{"compound": "Cd3ZnS4", "space_group": "P3m1", "system": "v_Cd^0 (site 1 of 3), periodic cell with 32 atoms", "method": "PBEsol", "mean outward shift of the defect site's first shell of neighbours [Å]": -0.128, "largest shift of a host atom [Å]": 0.154}
{"compound": "phenacite-type germanium(IV) nitride", "system": "v_Ge^0, periodic cell with 28 atoms", "method": "PBEsol", "net spin moment of the cell [μB]": 4, "largest spin moment on one atom [μB]": 0.349}
{"compound": "AlIn2P2As", "space_group": "Cm", "method": "PBE", "volume [Å³/atom]": 25.3}
{"compound": "AlSc2N3", "space_group": "Immm", "method": "r²SCANh", "calculated widest gap near the Fermi level [eV]": 1.554, "calculated gap between filled and empty levels [eV]": 1.554}
{"compound": "zirconium mononitride (10-10) surface", "space_group": "P6_3/mmc", "system": "8.3-Å-thick slab", "method": "PBE", "mean distance to the nearest neighbour [Å]": 2.246, "distance between the film's outermost nuclei [Å]": 6.757, "shortest distance between two atoms [Å]": 2.182}
{"compound": "GaInPSb", "space_group": "P3m1", "method": "PET-OMat-S+D3(BJ) (machine-learned potential)", "volume [Å³/atom]": 27.1}
{"compound": "NbSi2C3", "space_group": "P3m1", "method": "BLYP", "remark": "doubtful", "density of states within about 0.4 eV of the Fermi level [states/eV per atom]": 0.381}
{"compound": "1T-titanium(IV) telluride", "system": "two-dimensional (2D) nanosheet, 4 ML", "method": "PBE+D3(BJ)", "mean distance to the nearest neighbour [Å]": 2.747, "height between the outermost atoms [Å]": 22.75, "mean spacing of the layers [Å]": 6.413}
{"compound": "CdSnF6", "space_group": "R-3", "system": "Al substituting for Sn, 1 in 4", "method": "PBE", "net spin moment of the cell [μB]": 1, "largest spin moment on one atom [μB]": 0.117}
{"compound": "CaFCl", "space_group": "P63/mmc", "system": "(11-20) surface, 3.9 Å film", "method": "r2SCAN", "ionization energy [eV]": 8.39}
{"compound": "In2PAs", "space_group": "P3m1", "system": "Ge_In (next to 1 As and 3 P), 5.56% Ge doping", "method": "HSE06", "largest spin moment on one atom [μB]": 0.098}
{"compound": "CoNiSi4 (11-20) surface", "space_group": "R-3m", "system": "3.8-Å-thick slab", "method": "PBE", "mean distance to the nearest neighbour [Å]": 2.304, "distance between the film's outermost nuclei [Å]": 2.095, "shortest distance between two atoms [Å]": 2.291}